Task: estimate the rev-vdW-DF2 result for Ru(0001) with adsorbed CH2C(C)C(C)CHCHC.
Answer: shortest C–Ru bond length between adsorbate and surface 1.99 Å and largest C-C bond length inside the adsorbate 1.49 Å